DFT results

Q: What does vdW-DF2 give for hexagonal Ni2GaSi (P63/mmc) (same cell size and shape as Ni2GaAl)?
A: The density of states within about 0.2 eV of the Fermi level is 0.360 states/eV per atom.

Task: estimate the DFT-PBEsol result for CdZn3SeTe3 (R3m) (at 8 GPa) (remark: without LO-TO splitting).
Answer: top optical phonon 257 cm⁻¹

Task: estimate the DFT (LDA) result for orthorhombic MnOs2Al3 (Cmmm).
Answer: density of states within about 0.4 eV of the Fermi level 0.631 states/eV per atom and largest spin moment on one atom 2.696 μB

Q: What does M11-L give for orthorhombic ordered Ga0.5Al0.5As0.75Sb0.25 (Cmm2) (+3% uniaxial strain parallel to [010])?
A: The calculated smallest direct gap is 0.886 eV.

Task: estimate the hybrid DFT (HSE06) result for Hf2GaC (R-3m).
Answer: lowest optical phonon at the zone centre (negative if imaginary) 116.6 cm⁻¹

Q: What does DFT (r2SCAN) give for Cs2AuCdI (P4/nmm) (at 6 GPa) (remark: without LO-TO splitting)?
A: The top optical phonon is 131 cm⁻¹.

Task: estimate the RPA@r2SCAN result for ZrTiCuIn (P4mm) (remark: doubtful: it includes the strain energy of another functional's geometry).
Answer: energy of formation -0.17 eV per atom

Task: estimate the EAM (force field) result for Ti2MoAu (Fm-3m).
Answer: longitudinal speed of sound in a polycrystal 4.604 km/s, transverse speed of sound in a polycrystal 1.978 km/s and elastic Debye temperature 255.8 K

Task: estimate the HSE06+D3(BJ) result for triclinic AlGaNP (P1).
Answer: calculated band gap 0.00 eV

Q: What does BEEF-vdW give for tetragonal Nb2Ru (I4/mmm)?
A: The energy of formation is -0.20 eV per atom.

Task: estimate the PET-MAD-S 1.6 (machine-learned potential) result for triclinic K3LuBrCl5 (P1).
Answer: bulk modulus 15 GPa

Task: estimate the DFT (LDA) result for monoclinic Sr2WO5 (C2/c) (ε_biax = +2.4% in the (001) plane).
Answer: volume 14.6 Å³ per atom